S diffusion along the coincidence interface of Rh(111) with N-terminated WC-type TaN(0001), matched at 16:13 surface cells, rotated by 13.9°, TaN strained by 1.5% and 1.5% / RPBE (remark: the same calculation in r2SCAN missed its lab check; an idealized interface) / S_Rh–V_Rh pair migration barrier along [-101] 1.30 eV / S_Rh–V_Rh pair migration barrier along [1-21] 1.30 eV